ErMnO3 [P63cm]
functional: r²SCAN+U
bulk/shear modulus ratio: 2.17
longitudinal wave speed c$_{L}$: 6.17 km s⁻¹
transverse sound velocity: 3.29 km s⁻¹
average acoustic velocity: 3.68 km s⁻¹
Debye temperature (Θ$_{D}$): 477 K
minimum lattice thermal conductivity: 1.3 W m⁻¹ K⁻¹